Calculations on a monoclinic Cu<sub>2</sub>HfSSe<sub>2</sub>(001) slab (space group C2/m) (6.6 Å thick) with HISS yield an electron affinity of 3.45 eV.
Calculations on triclinic Rb<sub>2</sub>I<sub>2</sub>Cl<sub>11</sub>F (space group P1) (middle dopant–dopant configuration) with DFT-HSE06 (remark: doubtful: the cells may differ in a second way, such as a distortion that only some of them made, so their differences needn't come from the stated change) yield a theoretical widest gap near the Fermi level of 2.795 eV and a theoretical gap between filled and empty levels of 2.795 eV.
Calculations on an orthorhombic W<sub>4</sub>Mo<sub>4</sub>Cr(010) slab (space group Fmmm) (18.7 Å thick) with DFT-PBEsol yield a density of states within about 0.2 eV of the Fermi level of 0.687 states/eV per atom.
Calculations on hexagonal RbLuO<sub>2</sub> (space group P6<sub>3</sub>/mmc) with DD-r2SCANH yield a theoretical widest gap near the Fermi level of 6.605 eV and a theoretical gap between filled and empty levels of 6.605 eV.
With WC, we obtain for a monoclinic K<sub>2</sub>MgGeS<sub>4</sub>(100) slab (space group C2) (10.6 Å thick) (remark: doubtful: it includes the strain energy of another functional's geometry) a surface energy of 0.31 J/m².
Calculations on triclinic In<sub>6</sub>P<sub>2</sub>As<sub>3</sub>Sb (space group P1) with DFT-r2SCAN yield a lattice constant a of 4.322 Å, a lattice constant b of 7.499 Å and a lattice constant c of 11.45 Å.
Calculations on Au incorporated on the Si sublattice in β-NaFeO2-type magnesium silicon nitride (x_Au = 12.5%) with DD-r2SCANH (remark: doubtful) yield a theoretical widest gap near the Fermi level of 2.540 eV. In experiments on undoped MgSiN2 (Pna21), the band gap is 5.6 eV (X-ray emission and absorption).
With LDA (VWN), we obtain for monoclinic Pt<sub>2</sub>Pd<sub>2</sub>Sn (space group C2/m) a density of states within about 0.2 eV of the Fermi level of 0.623 states/eV per atom.
Calculations on the (010) surface of Ag4SiSe4 (space group Cm) (8.8 Å film) with DFT-HSE06 yield an ionization potential of 5.98 eV.
With HSE12s, we obtain for tetragonal Rh<sub>5</sub>Zn (space group P4/mmm) a theoretical band gap of 0.00 eV.
Calculations on Hf incorporated on the W sublattice (15-fold site) in monoclinic pentatungsten trisilicide (space group C2/c) (1 of 20 replaced) with DFT-r2SCAN yield a density of states within about 0.4 eV of the Fermi level of 0.483 states/eV per atom.
Calculations on monoclinic bismuth disulfide (space group C2/m) with r2SCAN+rVV10 (remark: doubtful: it includes the strain energy of another functional's geometry) yield a formation energy of -0.43 eV per atom.